Within HSE, SrZn2Pd3 (P6/mmm) is found to have a formation energy from the elements of -0.76 eV/atom.